Computed values

At the DFT (r2SCAN) level, SrLaGaO4 (I4mm) shows an energy of formation of -3.0 eV per atom.
According to vdW-DF-cx, AsSeBr (P21/m) has a net moment of 0.0 μB per atom.